Calculated properties

With HSE06, we obtain for chalcopyrite CdSnAs2 [No. 122] a volume of 28.4 Å³ per atom.